Compound & Symmetry & Functional & Refractive index in the long-wavelength limit & High-frequency dielectric constant ε$_∞$ & n at 589 nm & Long-wavelength Δn & Double refraction for 589 nm light & Lowest photon energy with direct absorption coefficient α$_{dir}$ ≥ 1 μm⁻¹ [eV] \\
\hline
EuI3O9 & P21/c & r²SCAN shifted to the HSE06 gap & 2.00 & 4.01 & 2.09 & 0.119 & 0.160 & 2.71 \\
Rb2Li2HfS4 & C2/m & r²SCAN shifted to the HSE06 gap & 2.18 & 4.75 & 2.31 & 0.126 & 0.200 & 2.54 \\